Simulation summary

When a C atom (in a molecule with no bond to the surface; bonded to 2 N) of intact adsorbed 1,3-dimethylimidazol-2-ylidene on hydroxyl-terminated α-Al2O3(0001) at a bridging OH coverage of 15.3 nm⁻² (coverage 0.73 per nm²) is calculated with r2SCAN on r2SCAN+rVV10 geometries, the ground-state Bader charge of C is 0.82 e, the atoms-in-molecules (AIM) charge on C with the core vacancy present and its charge counted is 0.00 e and the number of electrons gained by the adsorbate on core-hole formation from Bader analysis, which overestimates the charge transfer is 0.12.
We ran r2SCAN on r2SCAN+rVV10 geometries on a C atom (bonded to 3 H and Si; one of 3 alike) of intact adsorbed SiMe3(OH) on clean Ir(111) (coverage 0.98 per nm²) and found that its ground-state Bader charge of C is -0.68 e, its atoms-in-molecules (AIM) charge on C with the core vacancy present and its charge counted is -1.44 e, its number of electrons gained by the adsorbate on core-hole formation from Bader analysis, which overestimates the charge transfer is 0.27 and its difference between the highest and lowest initial-state C 1s shifts of like atoms is 0.24 eV.
When a C atom (in C5H7O; bonded to 2 C and O, and to 2 Ti of the surface) of reacted acetylacetone (enol) (split into C5H7O (on Ti), O (on Ti) and H (on Ti)) on clean Ti(0001) (coverage 0.84 per nm²) is calculated with r2SCAN on r2SCAN+rVV10 geometries (remark: other products may be lower), the ground-state Bader charge of C is -0.08 e, the atoms-in-molecules (AIM) charge on C with the core vacancy present and its charge counted is -0.85 e and the number of electrons gained by the adsorbate on core-hole formation from Bader analysis, which overestimates the charge transfer is 0.77.
When a C atom (in C5H7O2; bonded to H and 2 C) of the adsorbed product of the step Cu(acac)2 → Cu(acac)* + acac* on clean Al(111) (coverage 0.91 per nm²) is calculated with r2SCAN on r2SCAN+rVV10 geometries (remark: the product may have lower forms), the ground-state Bader charge of C is 0.08 e, the atoms-in-molecules (AIM) charge on C with the core vacancy present and its charge counted is -1.27 e and the number of electrons gained by the adsorbate on core-hole formation from Bader analysis, which overestimates the charge transfer is 0.89.
We ran r2SCAN on r2SCAN+rVV10 geometries on a C atom (bonded to 3 H and B) of intact adsorbed BMe3 on clean TiN(100) slab (coverage 0.86 per nm²) (remark: the hole is probably overscreened in this small cell) and found that its atoms-in-molecules (AIM) charge on C with the core vacancy present and its charge counted is -1.34 e and its number of electrons gained by the adsorbate on core-hole formation from Bader analysis, which overestimates the charge transfer is 0.39.
When a C atom (in C2H5; bonded to 2 H and C, and to 2 Cu of the surface) of the adsorbed product of the step ZnEt* → Zn* + Et* (earlier: ZnEt2 dissociates at its bond to Et) on clean Cu(111) (coverage 1.14 per nm²) is calculated with r2SCAN on r2SCAN+rVV10 geometries (remark: the product may have lower forms), the ground-state Bader charge of C is -0.30 e, the atoms-in-molecules (AIM) charge on C with the core vacancy present and its charge counted is -1.13 e and the number of electrons gained by the adsorbate on core-hole formation from Bader analysis, which overestimates the charge transfer is 0.73.
We ran r2SCAN on r2SCAN+rVV10 geometries on a C atom (in C12H33HfN4, which has no bond to the surface; bonded to 2 H, N and C; C-N 1.46 Å, C-C 1.51 Å) of reacted Hf(NEtMe)4 (turned into C12H33HfN4 (with H from the slab, with no bond to the surface)) on H-covered Ru(0001) (θ = 1 ML, fcc sites) (coverage 0.63 per nm²) (remark: other products may be lower; the hole is probably overscreened in this small cell) and found that its atoms-in-molecules (AIM) charge on C with the core vacancy present and its charge counted is -0.75 e and its number of electrons gained by the adsorbate on core-hole formation from Bader analysis, which overestimates the charge transfer is 0.27.
We ran r2SCAN on r2SCAN+rVV10 geometries on a C atom (bonded to 3 H and C) of intact adsorbed BuSH on clean (100) facet of the cubic polymorph of TaN (distorted structure) (coverage 0.65 per nm²) (remark: the thin slab distorts; the surface is metastable, as it has a lower form) and found that its ground-state Bader charge of C is -0.04 e.
When Al on Si's site next to vanadium (V, which isn't a vacancy) on Si's site in 4H-SiC (P63mc) (4H polytype, charge 0, on the Si site with 4 C at 1.89 to 1.90 Å and the Si site with 4 C at 1.88 to 1.89 Å) is calculated with r²SCAN, the C Bader charge (one atom, 1.2 Å from the defect center) is -2.29 e, the C Bader charge averaged over 2 atoms of the type with the lower signed value among 2 types 2.5 Å from the defect center is -2.79 e, the mean Bader charge on the 2 C atoms in the higher-valued of 2 groups at 2.5 Å from the defect centre is -2.36 e, the Si Bader charge averaged over 2 atoms located 2.7 Å from the center of the defect is 2.74 e, the C Bader charge (one atom, 3.3 Å from the defect center) is -2.37 e and the C Bader charge (one atom, 3.4 Å from the defect center) is -2.77 e.
We ran r2SCAN on r2SCAN+rVV10 geometries on a C atom (bonded to 2 H, C and Zn, and to Ni of the surface) of intact adsorbed ZnEt2 on bare NiSi(010), in the setting Pnma, whose b is the shortest axis (coverage 0.44 per nm²) (remark: the thin slab distorts; the surface is metastable, as it has a lower form; at best metastable, as a reacted form is lower) and found that its ground-state Bader charge of C is -0.33 e, its atoms-in-molecules (AIM) charge on C with the core vacancy present and its charge counted is -1.16 e and its number of electrons gained by the adsorbate on core-hole formation from Bader analysis, which overestimates the charge transfer is 0.59.
When a C atom (in C6H14N; bonded to H, N and 2 C; C-N 1.51 Å, C-C 1.53 Å) of the adsorbed product of the step SiH3(NiPr2) → SiH3* + NiPr2* on O-covered W(110) (0.50 ML, threefold sites, 2×1) (coverage 0.88 per nm²) is calculated with r2SCAN on r2SCAN+rVV10 geometries (remark: the product may have lower forms), the ground-state Bader charge of C is 0.34 e, the atoms-in-molecules (AIM) charge on C with the core vacancy present and its charge counted is -0.73 e and the number of electrons gained by the adsorbate on core-hole formation from Bader analysis, which overestimates the charge transfer is 0.54.
We ran r2SCAN on r2SCAN+rVV10 geometries on a C atom (in C2H6Al; bonded to 3 H and Al; one of 2 alike) of the adsorbed product of the step AlMe3 → AlMe2* + Me* on bare Au(111) (coverage 0.86 per nm²) (remark: the real surface's full reconstruction is left out; the product may have lower forms) and found that its ground-state Bader charge of C is -0.73 e, its atoms-in-molecules (AIM) charge on C with the core vacancy present and its charge counted is -1.37 e and its number of electrons gained by the adsorbate on core-hole formation from Bader analysis, which overestimates the charge transfer is 0.39.